Simulation summary

At the r²SCAN on HSE06 geometries level, C on Al's site next to Mg on Al's site in alpha-Al2O3 (R-3c) (charge +1, spin 1/2, about C1 symmetry) shows a net unpaired spin on all aluminum atoms combined of -0.01 electrons, a net unpaired spin on all carbon atoms combined of 0.00 electrons, a net unpaired spin on all magnesium atoms combined of 0.00 electrons and a net unpaired spin on all oxygen atoms combined of 1.01 electrons.
At the PBEsol on HSE06 geometries level, the Li$_\text{Al}$–C$_\text{N}$ center in wurtzite AlN (charge state -2, total spin 1/2, approximate point group C3v) shows a net unpaired spin on all aluminum atoms combined of 0.08 electrons, a net unpaired spin on all carbon atoms combined of 0.64 electrons, a net unpaired spin on all lithium atoms combined of 0.07 electrons and a net unpaired spin on all nitrogen atoms combined of 0.20 electrons.